DFT results

Sn replacing Ga near the interface of an amorphous HfO₂ layer on amorphous InGa₃Zn₂O₈, 1.4 angstroms inside the InGa₃Zn₂O₈ (amorphous) from interface 1 by HSE06 (remark: one site in one model; shallow levels aren't counted; includes a wider rearrangement of the stack) -> stable charge across the gap of amorphous InGa3Zn2O8 1 e